DFT results

r2SCAN run on YNiAl5 (P4/mmm) finished: bulk modulus B = 97 GPa
r2SCAN run on Mn5Fe3 (Cmmm) finished: bulk modulus B = 120 GPa
r2SCAN run on BaAl2As2O7 (R32) finished: bulk modulus B = 69 GPa
r2SCAN run on Heusler ScCo2Sn finished: bulk modulus B = 127 GPa
r2SCAN run on Ti5Ge2Sb2 (Cmce) finished: bulk modulus B = 118 GPa
r2SCAN run on Ni5GeP (P4/mmm) finished: bulk modulus B = 211 GPa
r2SCAN run on Y3GaTe2 (Immm) finished: bulk modulus B = 60 GPa
r2SCAN+rVV10 run on ordered ZnTe0.2Se0.8 (I-4m2) finished: bulk modulus B = 64 GPa
r2SCAN+rVV10 run on LuRhGe (Pnma) finished: bulk modulus B = 144 GPa
r2SCAN run on BaSi2B2O8 (Pnma) finished: bulk modulus B = 76 GPa
r2SCAN run on Cu2CrTe3 (C2/m) finished: bulk modulus B = 42 GPa
r2SCAN run on Ca2ZnGe3 (P6_3/mmc) finished: bulk modulus B = 56 GPa
r2SCAN run on Sc4P3Te (R-3m) finished: bulk modulus B = 92 GPa
r2SCAN run on MgAl (P4/mmm) finished: bulk modulus B = 61 GPa
r2SCAN+rVV10 run on CaSnF6 (Fm-3m) finished: bulk modulus B = 64 GPa
r2SCAN run on Li3RhAl4 (Im-3m) finished: bulk modulus B = 90 GPa
r2SCAN run on RbBaI3 (R-3) finished: bulk modulus B = 10 GPa
r2SCAN run on ordered Ga0.5Al0.5Sb (P-4m2) finished: bulk modulus B = 55 GPa
r2SCAN run on half-Heusler NbCoSb (F-43m) finished: bulk modulus B = 168 GPa
r2SCAN run on MgAl2S4 (I-4) finished: bulk modulus B = 45 GPa
r2SCAN run on Zr6Co16Ge7 (Fm-3m) finished: bulk modulus B = 175 GPa
r2SCAN run on CaRuO4 (Pbcn) finished: bulk modulus B = 86 GPa
r2SCAN run on Ga(SH)S (Pna2_1) finished: bulk modulus B = 18 GPa
r2SCAN run on K2SrF4 (Pbam) finished: bulk modulus B = 34 GPa